Simulation summary

Q: What does HSE06 hybrid DFT give for HfPt2Si2 [I4/mmm, tetragonal] (same cell size and shape as HfNi2Si2) (remark: without LO-TO splitting)?
A: The ω_max(Γ) is 779 1/cm.

Task: estimate the r2SCAN meta-GGA result for Li2TiF6 [P-31m, trigonal] (+1.12% shear deformation between [0001] and [1-100]) (remark: without LO-TO splitting).
Answer: ω_max(Γ) 605 1/cm

Task: estimate the MACE-MPA-0+D3(BJ) (machine-learned potential) result for Mg2LaTaO6 [P2_1/c, monoclinic] (remark: without LO-TO splitting).
Answer: ω_max(Γ) 762 1/cm

Task: estimate the DFT (PBEsol) result for InGa4Al3P8 [R3m] (remark: without LO-TO splitting).
Answer: ω_max(Γ) 460 1/cm

Q: What does DFT (PBEsol) give for ordered Ag2PbSTe1.5Se0.5 [P1, triclinic] (remark: without LO-TO splitting)?
A: The ω_max(Γ) is 243 1/cm.

Q: What does DFT (PBEsol) give for Ba2La2O5 [C2/m] (remark: without LO-TO splitting)?
A: The ω_max(Γ) is 473 1/cm.

Q: What does r2SCAN meta-GGA give for Pd5Pt [P4/mmm, tetragonal] (same cell size and shape as Pd5Ni) (remark: without LO-TO splitting)?
A: The ω_max(Γ) is 242 1/cm.

Task: estimate the DFT (PBEsol) result for AgNO3 [R-3c, rhombohedral] (remark: without LO-TO splitting).
Answer: ω_max(Γ) 1308 1/cm